DFT results

## ZnSbP (space group R3m)
PET-OMat-S (machine-learned potential) results
formation energy per atom: 0.16 eV per atom

## ZnCdS2 (space group P4/mmm), 1 + 1 superlattice
DFT (PBEsol) results
atomic volume: 18.0 Å³ per atom

## HfTiFe4Al2 (space group P4/mmm), 1 + 1 superlattice
PET-OMat-S (machine-learned potential) results
bulk modulus B: 161 GPa

## MnS2 (space group P-3m1)
RPA@PBEsol results
remark: doubtful: it includes the strain energy of another functional's geometry
formation energy per atom: -0.74 eV per atom
experimental value: MnS2 (hauerite, Pa-3): formation enthalpy = -223.8 kJ/mol (298 K)